First-principles data

Within r2SCAN+rVV10, the SnS-type monolayer PbSnTe2 with Sn and Te in the upper half and Pb and Te in the lower half (homogeneous ferroelectric switching, lattice constants fixed, s the path length over all atoms) (remark: not checked against measurements) is found to have a metal-atom polar displacement along the armchair axis (s = 0.05 Å) of 0.13 angstrom, a metal-atom polar displacement along the armchair axis (s = 0.1 Å) of 0.09 angstrom, a metal-atom polar displacement along the armchair axis (s = 0.16 Å) of 0.06 angstrom, a metal-atom polar displacement along the armchair axis (s = 0.23 Å) of 0.00 angstrom, a metal-atom polar displacement along the armchair axis (s = 0.27 Å) of -0.04 angstrom and a metal-atom polar displacement along the armchair axis (s = 0.31 Å) of -0.07 angstrom.